- a-InZnO (In:Zn = 1:1), O atom (neighbours Zn at 1.92 Å (which has 4 O), In at 2.09 Å (6 O), In at 2.13 Å (5 O)), pristine structure from quench run 7, 1 eV line broadening, absolute energy scale set by the measured peak of ZnO: LAK with a full core hole on r²SCAN geometries (remark: not checked against measurements; a learned potential made the glass) peak cross-section of the O K-edge absorption (1st of 3 peaks) 0.96 Mb, peak cross-section of the O K-edge absorption (2nd of 3 peaks) 0.68 Mb, peak cross-section of the O K-edge absorption (3rd of 3 peaks) 0.48 Mb